Compound & System & Functional & Remark & Result \\
\hline
Sn-doped GaAs (F-43m, 6.25% of As sites substituted, 1.4×10²¹ cm⁻³) & periodic array of neutral dopants, at the undoped r2SCAN lattice, no spin-orbit coupling & HSE06 on r2SCAN geometries & not checked against measurements & number of free holes per dopant atom 1; calculated undoped host band gap 1.300 eV \\
amorphous indium-gallium oxide (2:1 In:Ga) & O atom (bonded to 1 In and 3 Ga; 3.35 Å from the defect) at interstitial H (charge -1; as H on metal; nearest metals In at 1.7 Å, In at 2.7 Å, In at 2.9 Å, In at 3.3 Å and In at 3.4 Å) & LAK on r2SCAN geometries & such values missed their lab check; a learned potential made the glass; usually not the lowest form at this charge; includes a lasting rearrangement of the glass & ¹⁷O NMR quadrupolar coupling parameter C_Q 2.92 MHz \\
amorphous gallium-zinc oxide (1:2 Ga:Zn) & O atom (neighbours Ga at 1.96 Å (which has 4 O), Zn at 2.02 Å (4 O), Ga at 2.07 Å (4 O), Zn at 2.10 Å (4 O); 2.48 Å from the defect) at an O vacancy (charge +2; the missing O was bonded to 1 Ga and 3 Zn; nearest metals Ga at 2.1 Å, Zn at 2.3 Å, Zn at 2.4 Å, Zn at 2.5 Å and Zn at 3.2 Å), 1 eV broadening, energy scale calibrated to ZnO's measured peak & LAK with a full core hole on r2SCAN geometries & such values missed their lab check; a learned potential made the glass & onset energy of the oxygen K-edge NEXAFS spectrum at the 0.25 Mb level 532.28 eV; normalized first moment of the O K-edge XAS spectrum over 528–548 eV 538.27 eV; photon energy of the 1st of 3 absorption maxima at the oxygen K edge 534.3 eV; energy of the 2nd of 3 maxima in the oxygen K-edge X-ray absorption spectrum 536.1 eV; energy position of peak 3 of 3 in the O K-edge absorption spectrum 543.7 eV \\
a single Y adatom on bare anatase TiO2(101) & - & HSE06//r2SCAN+rVV10 & the same calculation in r2SCAN+rVV10 missed its lab check on barriers; the adatom is metastable, as it's lower once it enters or rearranges the surface; it may sink or react before it hops; the saddle lies beneath the surface; the program warned about an electronic state & activation energy for surface diffusion by hopping, second-lowest-barrier direction 2.685 eV \\